Calculated properties

AlAu2Zn [Cm] was studied in DFT (r2SCAN), where its DOS(E_F) equals 0.20 per eV per atom.